First-principles data

According to r2SCAN+rVV10, Si2Cl6 on clean amorphous InGaZnO4 (coverage 0.86 × 10¹⁴ cm⁻², molecular state) (remark: not checked against measurements; one small patch, and a learned potential made the glass; at best metastable, as a reacted form is lower in r2SCAN+rVV10) has an Ead (negative values indicate attraction to the surface) of -2.02 eV.
At the r2SCAN level, an In atom (neighbours O at 2.08, 2.14, 2.14, 2.15 and 2.21 Å; nearest metal Zn at 3.12 Å; 4.02 Å from the defect) at an O vacancy (charge +1; the missing O was bonded to 1 Ga and 3 Zn; nearest metals Ga at 1.7 Å, Zn at 1.7 Å, Zn at 2.2 Å, Zn at 2.6 Å and Zn at 2.9 Å) in amorphous phase of In-Ga-Zn-O with 1:1:4 cation stoichiometry (remark: not checked against measurements; a learned potential made the glass; this method's Ga and In couplings were 30 to 70% too small in two measured radicals; the isotropic part lacks core polarization; this form is never the stable one in HSE06) shows an A_iso(¹¹⁵In) of -18.1 MHz, a ¹¹⁵In A-tensor principal value (smallest by absolute value) of -17.7 MHz, an intermediate-magnitude principal value of the ¹¹⁵In hyperfine tensor of -18.2 MHz and a largest-magnitude eigenvalue of the In-115 hyperfine matrix of -18.5 MHz.
According to transition-state theory on CCSD(T)//PBE0-D3(BJ), the gas-phase reaction SiMeCl3 + NH3 → SiCl3(NH2) + CH4 (remark: not checked against measurements; the barrier from the reactants' complex may be much higher) has a decadic logarithm of the rate per molecule (s⁻¹) at T = 200 °C with 100 Pa of the co-reactant of -21.4, a decadic logarithm of the rate per molecule (s⁻¹) at T = 300 °C with 100 Pa of the co-reactant of -17.2 and a decadic logarithm of the rate per molecule (s⁻¹) at T = 400 °C with 100 Pa of the co-reactant of -14.3.
At the RPBE//rev-vdW-DF2 level, SiH2I2 adsorbed on Ni/Si-terminated NiSi(111) precovered with 2.6 Si per nm² (1.16 nm² cell) (remark: the same calculation in rev-vdW-DF2 missed its lab check on clean surfaces; an adsorbed state may be short-lived; it binds differently on the clean surface) shows a change in adsorbate binding energy from the clean surface (positive = weakened, negative = strengthened) of 0.06 eV.
At the ωB97M-V//ωB97X-D3(BJ) level, the gas-phase dissociative electron attachment e⁻ + BMeBr → BBr + CH3⁻ (remark: not checked against measurements) shows a thermodynamic energy threshold E_thr at 0 K of 2.75 eV.
At the DD-PBE0 on HSE06 geometries level, an O vacancy defect next to an Al dopant on a Si site in sinoite (disilicon dinitride oxide) (charge 0, spin 1/2, about C1 symmetry, nucleus: Al with 3 N at 1.79 to 1.80 Å, part of the defect, 3.14 Å from the atom with the most spin) (remark: this charge is never the stable one) shows an e²qQ/h of ²⁷Al of 21.6 MHz and a local spin population from Voronoi analysis of 0.202 electrons.
At the RPBE on r2SCAN geometries level, the recoil ejection of Cl from the surface of Si(111), with one Cl on each top Si atom (kick along the outward normal to the Cl atom, which has 1 Cl-Si bond to the surface and is outermost, 1.15 nm² cell at 0 K) (remark: the same calculation in r2SCAN missed its lab check on differences between elements' cohesive energies) shows a ΔE for removal of neutral Cl to infinity (all atoms frozen) of 3.68 eV.
According to HSE06, an O vacancy defect next to a Mg dopant on a Si site in α-quartz silicon dioxide (charge -1, spin 1/2, about C1 symmetry, nucleus: O with 2 Si at 1.61 to 1.62 Å, 1.62 Å from the atom with the most spin) has a spin-up minus spin-down p occupation in the atom's PAW sphere of 0.056 electrons.